* amorphous SiO2, one HF molecule, at one cell's bottleneck, in a ring of 7 Si and 7 O atoms, centred 2.22 Å from the nearest atom of the undisturbed glass, closest contact H to O 1.51 Å: transition-state theory on r2SCAN+rVV10 (remark: not checked against measurements; a learned potential made the glass; may hold only below about 10^4 Pa; one of the path's saddles is unconfirmed, so the barrier may be too low; uncertain by an order of magnitude or more; a real film may be far more permeable) log₁₀ gas permeability in mol·m/(m²·s·Pa), that cell, dilute limit, 25 °C -16.8